DFT results

WC run on TaNb₂Si₂ (space group P4/mbm, No. 127) (remark: doubtful: it includes the strain energy of another functional's geometry) finished: E_form = -0.69 eV per atom
DFT-PBEsol run on Ti₅Mn₄Cu (space group P4/mmm, No. 123), (110) surface, 8.4 Å thick film finished: net spin moment = 0.25 μB per atom
DD-RSH-CAM run on Al₂AsSb (space group Pm, No. 6), cadmium substitutional on aluminum (site 5 of 6), doped with 8.33% cadmium (remark: doubtful) finished: calculated largest energy gap near the Fermi level = 0.418 eV, net magnetic moment of the simulation cell (spin only) = 0.000 Bohr magnetons, maximum local spin moment = 0.000 Bohr magnetons
SevenNet-l3i5 (machine-learned potential) run on Ti₂VGe₂ (space group P4/mbm, No. 127), neutral titanium-on-germanium antisite, 30 atoms per supercell, pure elements as reference finished: E_form = 2.09 eV
DFT-PBEsol run on 6H-Ba₄Ta₂O₉ (space group P6₃/m, No. 176), indium substitutional on tantalum, 1 out of 4 finished: net magnetic moment of the simulation cell (spin only) = 2 Bohr magnetons, maximum local spin moment = 0.435 Bohr magnetons
rSCAN run on LaTlSeTe (space group R3m, No. 160), (11-20) surface, 6.7 Å thick film finished: valence band maximum below the vacuum level = 4.47 eV
WC run on Sr₂Ga₂Al (space group C2/m, No. 12), (010) surface, 6.9 Å thick film (remark: doubtful: it includes the strain energy of another functional's geometry) finished: γ_surf = 0.93 J m-2
DFT-PBEsol run on Sr₂RuGa₃ (space group P6₃/mmc, No. 194), neutral strontium vacancy, periodic cell with 36 atoms finished: mean density of states in a window of roughly ±0.4 eV centred on E_F = 0.582 states/eV per atom
DFT-PBEsol run on Hf₂ZnN (space group R-3m, No. 166), (11-20) surface, 4.8 Å thick film finished: γ_surf = 2.14 J m-2
DFT-PBEsol run on PtAg₃Zn₄ (space group P4/mmm, No. 123) finished: mean density of states in a window of roughly ±0.2 eV centred on E_F = 0.270 states/eV per atom
r2SCAN+rVV10 run on Ti4Ni2P3 (space group Amm2), (010) surface, 21.4 Å film finished: γ_surf = 2.50 J m-2
DFT-HSE06 run on TiW₂Al₉ (space group Fmmm, No. 69) finished: E_form = -0.27 eV per atom